Calculated properties

| compound | symmetry | case | method | remark | result | measured |
|---|---|---|---|---|---|---|
| Sc4SiGeTe2 | P2/m | - | AM05 | - | formation energy -1.02 eV atom⁻¹ | - |
| Sc2S2Se | Immm, no. 71 | strained +4.5% in shear between [001] and [100] | r2SCAN | doubtful | directional harmonic mean hole mass ⟨1/mh*⟩⁻¹ 0.364 mₑ | - |
| Lu2Sc3GaN6 (lutetium scandium gallium nitride) | Pm, no. 6 | - | B1WC | - | calculated direct band gap 1.204 eV | - |
| In4AlPAs4 | Imm2, no. 44 | - | PBEsol | - | formation energy -0.24 eV atom⁻¹ | - |
| CrFe5Al2 | I4/mmm | +2.4% uniaxial strain along [001] | LDA | - | average volume per atom 10.6 Å³/atom | - |
| Sr2Cu2SiGe5 | Amm2, no. 38 | - | MACE-MPA-0 (machine-learned potential) | - | average volume per atom 20.3 Å³/atom | - |
| HfZrPt2AlBi | I-4 | +1% uniaxial strain along [001] | r2SCAN | - | effective mass of electrons 0.69 mₑ | - |
| AgH2OCl | Pmma, no. 51 | - | PBEsol | - | average volume per atom 13.2 Å³/atom | - |
| W-Mo-Ni compound W3Mo3Ni2 | P4mm, no. 99 | - | r2SCAN | - | unit cell dimension a 3.860 Å; cell length c 7.741 Å; calculated density 13.77 g cm⁻³; avg. NN distance rNN 2.719 Å; min. Ni–1NN distance 2.716 Å; distance from Ni to its farthest first-shell neighbor 2.747 Å | - |
| In | Pa-3 | - | PBEsol | - | optical reflectivity at a wavelength of 589 nm 91.50 %; n at 589 nm 0.864; extinction coefficient k at 589 nm 6.095; n at 193 nm 0.144; extinction coefficient k at 193 nm 1.763 | In (I4/mmm): refractive index 2.31 (at 1560 nm, 298 K) |
| Na2PbI4 (sodium lead iodide) | Imma, no. 74 | Imma ordering, 62% unlike pairs | HSE06 | - | calculated E_gap 2.04 eV | - |
| Ni5AlAs (nickel aluminum arsenide) | P4/mmm, no. 123 | - | LAK | - | formation energy -0.30 eV atom⁻¹ | - |